{"compound": "monoclinic HfO2", "space_group": "P21/c", "system": "Mo on Hf's site, charge 0, spin 1, about C1 symmetry, nucleus: O with 1 Mo at 2.01 Å and 2 Hf at 2.06 to 2.15 Å, 2.01 Å from the atom with the most spin", "method": "hybrid DFT (HSE06)", "¹⁷O isotropic hyperfine coupling constant [MHz]": -1.41, "uniaxial hyperfine constant b of the oxygen-17 nucleus (A∥ = a + 2b) [MHz]": -2.58, "electric quadrupole interaction constant eQV_zz/h of O-17 [MHz]": -2.43, "η_EFG": 0.74, "Voronoi spin population of the atom [electrons]": 0.051, "site-projected net spin of p character (PAW sphere) [electrons]": 0.017}